Simulation summary

Calculations on LuPtIn [P-62m] (non-spin-polarized) with r2SCAN yield a shear modulus of 36 GPa and a Young's modulus E of 98 GPa. With r2SCAN, we obtain for Ba2BiH [P4/nmm] a volume per atom of 33.4 Å3/atom.